Simulation summary

Q: What does DFT (PBE) give for tetragonal Mg<sub>2</sub>N<sub>4</sub>SiSn(100) surface (I-4, tetragonal) (7.1 Å slab)?
A: The work function φ is 5.40 eV.

Task: estimate the r2SCAN meta-GGA result for AuCu3-type Ga<sub>3</sub>Lu(111) surface (9.6 Å slab).
Answer: work function φ 4.14 eV

Task: estimate the DFT (PBEsol) result for a (100) film of GeTe (about 12 Å thick, with Pb for the outermost Ge).
Answer: work function φ 5.32 eV

Task: estimate the rev-vdW-DF2 result for a (10-10) thin film of Zn (≈11 Å thick, Zn → Mg substitution at the outermost Zn sites).
Answer: work function φ 3.83 eV